DFT results

cubic gallium phosphide, V_P, total magnetic moment 1 μB for q = +2 and 0 μB for q = +1 / DFT-r2SCAN (remark: one charge is never the lowest (negative U); one charge would lose its carrier to a band; such energies were too low in their lab check) / photon energy of vertical emission on electron capture at charge +2, if radiative 1.49 eV / vertical optical transition energy for hole ionization at q = +2 0.36 eV
cubic SiC (silicon carbide) (F-43m), nickel on the silicon sublattice at the C-core 90° Shockley partial dislocation, Burgers vector 1/6⟨112⟩, line along ⟨110⟩, glide plane (111), core structure: glide set, with the double-period reconstruction, one defect per 12.3 Å of line / HSE06 on r²SCAN geometries (remark: the same calculation in r2SCAN missed its lab check in Si) / defect–dislocation binding energy at EF = EV + 0.55 eV, positive for attraction 1.51 eV / defect–dislocation binding energy at EF = EV + 2.23 eV, positive for attraction 1.26 eV
O vacancy decorated with a single H in a-In-Ga-Sn-Zn-O (In:Ga:Sn:Zn = 2:1:1:2), 12 potential electron traps sampled, Fermi level at the conduction band bottom / DFT-r2SCAN (remark: a learned potential made the glass; not checked against measurements) / fraction of sites where charge state +1 has the lowest formation energy 100 %
a-Si:H with C_H = 10 at.% (simulation cell: H12Si108), reaction Si-H + H2S → Si-SH + H2 of one molecule with one Si-H bond, one 1.5 Å target bond screened for a low TS, attacked Si coordinated by 1 H and 3 Si, leaving H coordinated by 1 Si / r²SCAN+rVV10 (remark: not checked against measurements; a learned potential made the glass; other bonds change too; some cells of the glass have a lower form) / E(pre-reaction complex) − E(empty glass) − E(free molecule) -0.32 eV
GeO2 with an amorphous structure, reaction Ge-O + CH3OH → Ge-OCH3 + H-O of one molecule with one Ge-O bond, arithmetic mean across 3 typical bonds / rev-vdW-DF2 on r²SCAN+rVV10 geometries (remark: barely checked against measurements; a learned potential made the glass; probably about 0.2 eV too low, to judge by coupled cluster on molecules; at some sites the attacked bond doesn't fully break; at some sites a higher saddle may lie on the way) / TS energy (relative to the isolated molecule and bare glass) 0.95 eV
dissociation of adsorbed CH3CHCH2 into CH3CHCH* and H* on Al-terminated NiAl(100) / r²SCAN+rVV10//rev-vdW-DF2 (remark: not checked against measurements) / reaction energy at infinite separation of the adsorbed species 0.10 eV
polar orthorhombic (Pca21) Hf0.5Zr0.5O2 with Mg on 6.25% of the cation sites and compensating vacancies on 3.12% of the O sites, (111) film at 0% biaxial strain, one quasi-random Hf15Zr15Mg2O62 cell, uniform polarization reversal through the tetragonal structure / DFT-PBEsol (remark: the same calculation in r2SCAN+rVV10 missed its lab check; the tetragonal structure is distorted; real films switch at far lower fields) / theoretical intrinsic coercivity from the steepest slope of the polarization-reversal path, forward 9.9 MV/cm / homogeneous-switching coercive field from the path's steepest slope, backward 8.8 MV/cm
bare, unpassivated (101) surface of the anatase polymorph of TiO2, F atom (in C4F6; bonded to C; F-C 1.30 Å) of reacted hexafluorobutadiene (rearranged), adsorbed at a surface density of 0.86 × 10¹⁴ per cm² / r²SCAN ΔSCF on r²SCAN+rVV10 geometries (remark: its lab check passed, but had no case like this; other products may be lower) / F 1s core ionization energy (relative to the vacuum level of the surface with no adsorbate, calibrated using one experimental peak) 694.38 eV